Simulation summary

- HfO2/SiO2 gate stack on Si(001), added Sb atom (bonded to 1 O at 2.01 Å and 2 Si at 2.54 to 2.56 Å; 0.3 Å into the Si from the Si/SiO2 interface at the channel's upper face) at a Si dangling bond (backed by two Si and one O) with Sb in place of the Si (charge 0; 0.3 Å into the Si from the Si/SiO2 interface at the channel's upper face) in a stack: PBEsol ΔSCF on HSE06 geometries (remark: atoms' shifts narrowly missed their lab check; one small model of the interface) difference of the Sb 3d binding energy from that of gaseous SbH3 (the solid's counted from the valence band maximum of Si, and the gas's from the vacuum level) -7.05 eV